Simulation summary

At the HSE06 hybrid DFT level, In at the Sn position in cassiterite (O₂Sn) (charge 0, spin 1/2, about Cs symmetry, nucleus: Sn with 6 O at 1.99 to 2.15 Å, 2.15 Å from the atom with the most spin) (remark: the isotropic part lacks core polarization) shows an isotropic ¹¹⁹Sn hyperfine coupling a of 115 MHz and an axial ¹¹⁹Sn hyperfine coupling b (A∥ = a + 2b) of 4.57 MHz.